| crystal | symmetry | method | result |
|---|---|---|---|
| ordered Cs$_{0.5}$K$_{0.5}$Se | Pmc2$_{1}$ | HSE06 | theoretical E$_{g}$^dir 2.27 eV; theoretical E$_{g}$ (with SOC) 2.16 eV |
| Ca$_{3}$GeO$_{5}$ | P4/ncc | HSE06 | theoretical E$_{g}$^dir 4.91 eV |